crystal	space group	system	method	remark	result
NbCoSi	R-3m, No. 166	-	HSE06	-	lowest q = 0 optical phonon frequency ν_opt (minus sign if imaginary) 166.0 1/cm
MgGeTe2	P4/mmm, No. 123	-	PET-OMAD-S (machine-learned potential)	-	lowest q = 0 optical phonon frequency ν_opt (minus sign if imaginary) -52.87 1/cm
Al5Ga3Sb4As4	Cm	-	PET-MAD-S 1.6 (machine-learned potential)	-	lowest q = 0 optical phonon frequency ν_opt (minus sign if imaginary) 46.30 1/cm
Ti3Mo2Cu	P-3m1, No. 164	-	MACE-MPA-0 (machine-learned potential)	-	lowest q = 0 optical phonon frequency ν_opt (minus sign if imaginary) 150.6 1/cm
FePt5	C2/m, No. 12	-	MEAM (force field)	-	lowest q = 0 optical phonon frequency ν_opt (minus sign if imaginary) 86.72 1/cm
RbNaPb2Bi2	P3m1, No. 156	-	PBEsol	-	lowest q = 0 optical phonon frequency ν_opt (minus sign if imaginary) 25.09 1/cm
VB3	R-3m, No. 166	-	PET-MAD-S 1.6 (machine-learned potential)	-	lowest q = 0 optical phonon frequency ν_opt (minus sign if imaginary) 209.4 1/cm
URhGa5	P4/mmm, No. 123	+2.4% [100] uniaxial strain	r2SCAN	-	lowest q = 0 optical phonon frequency ν_opt (minus sign if imaginary) 94.46 1/cm
MgB2GeN4	I-42m	-	PBEsol	-	lowest q = 0 optical phonon frequency ν_opt (minus sign if imaginary) 312.4 1/cm; mean clamped-ion dielectric constant 5.376; long-wavelength refractive index n_∞ averaged over polarisation directions 2.318; birefringence (n_e − n_o) 0.098
RbKHfCl6	I-4, No. 82	-	PBEsol	-	lowest q = 0 optical phonon frequency ν_opt (minus sign if imaginary) 21.79 1/cm; mean clamped-ion dielectric constant 2.948; long-wavelength refractive index n_∞ averaged over polarisation directions 1.717; birefringence (n_e − n_o) -0.002
C4H3N3	Pc, No. 7	-	r²SCAN+D3(BJ)	-	lowest q = 0 optical phonon frequency ν_opt (minus sign if imaginary) 65.98 1/cm
Hf2TaWC4	C2/m, No. 12	-	SevenNet-0 (machine-learned potential)	-	lowest q = 0 optical phonon frequency ν_opt (minus sign if imaginary) 67.98 1/cm
InGa2BAs4	P-4m2, No. 115	-	MACE-MPA-0 (machine-learned potential)	-	lowest q = 0 optical phonon frequency ν_opt (minus sign if imaginary) 47.16 1/cm
Cd3MgS3Se	Amm2, No. 38	-	MACE-MPA-0+D3(BJ) (machine-learned potential)	-	lowest q = 0 optical phonon frequency ν_opt (minus sign if imaginary) 28.08 1/cm
CsMgZn3As3	Pmm2, No. 25	-	PBEsol	-	lowest q = 0 optical phonon frequency ν_opt (minus sign if imaginary) -31.07 1/cm; optical absorption threshold at 10 per micron 1.927 eV; reflectance R at λ = 589 nm 40.99 %; optical constant n at 589 nm 4.435; extinction coefficient at 589 nm 0.725; optical constant n at 193 nm 0.894
BaEuIrZn6	P3m1	-	r2SCAN	-	lowest q = 0 optical phonon frequency ν_opt (minus sign if imaginary) 47.61 1/cm
Na2Cu2CaBi2	R-3m, No. 166	-	PET-MAD-S 1.6 (machine-learned potential)	-	lowest q = 0 optical phonon frequency ν_opt (minus sign if imaginary) 45.03 1/cm
Li2PbO3	Cmc21	-	MACE-MPA-0 (machine-learned potential)	-	lowest q = 0 optical phonon frequency ν_opt (minus sign if imaginary) 75.67 1/cm
Pb3CdBi	P21/m, No. 11	-	SevenNet-l3i5 (machine-learned potential)	doubtful: it relaxed to a cell whose proportions differ from the given one's by over 8%	lowest q = 0 optical phonon frequency ν_opt (minus sign if imaginary) 12.52 1/cm
K2TiBr4I2	C2/m	-	PBEsol	-	lowest q = 0 optical phonon frequency ν_opt (minus sign if imaginary) 24.49 1/cm
LaAg3Sb2	P-3m1, No. 164	-	SOGGA	-	lowest q = 0 optical phonon frequency ν_opt (minus sign if imaginary) 64.47 1/cm
Ca2Zn5Al2	P4/mmm	-	LDA	-	lowest q = 0 optical phonon frequency ν_opt (minus sign if imaginary) -72.07 1/cm
TiNbPt14	P-1, No. 2	-	PBEsol	-	lowest q = 0 optical phonon frequency ν_opt (minus sign if imaginary) 78.72 1/cm
HfZrOsCo	F-43m, No. 216	-	PBEsol	-	lowest q = 0 optical phonon frequency ν_opt (minus sign if imaginary) 156.3 1/cm
Sr2AsBr	R-3m	-	PBEsol	-	lowest q = 0 optical phonon frequency ν_opt (minus sign if imaginary) 66.54 1/cm; mean clamped-ion dielectric constant 6.061; long-wavelength refractive index n_∞ averaged over polarisation directions 2.462
Rh4AuPb3	P4/mmm, No. 123	-	PET-OMat-S (machine-learned potential)	-	lowest q = 0 optical phonon frequency ν_opt (minus sign if imaginary) 67.81 1/cm
CaNi2AlIn	I-4m2, No. 119	-	MACE-MPA-0 (machine-learned potential)	-	lowest q = 0 optical phonon frequency ν_opt (minus sign if imaginary) 102.9 1/cm
Cd2HgS2Te	I-4m2, No. 119	-	PET-OMat-S (machine-learned potential)	-	lowest q = 0 optical phonon frequency ν_opt (minus sign if imaginary) 33.63 1/cm
Ni4Ag	I4/m, No. 87	-	SevenNet-l3i5 (machine-learned potential)	-	lowest q = 0 optical phonon frequency ν_opt (minus sign if imaginary) 147.2 1/cm
NbLi7	Fm-3m, No. 225	-	HSE06	-	lowest q = 0 optical phonon frequency ν_opt (minus sign if imaginary) -46.78 1/cm
TiFeGa	I4mm	-	PBEsol	-	lowest q = 0 optical phonon frequency ν_opt (minus sign if imaginary) 186.2 1/cm
Be2CdHgSe4	I-42m, No. 121	-	PBEsol	-	lowest q = 0 optical phonon frequency ν_opt (minus sign if imaginary) 54.17 1/cm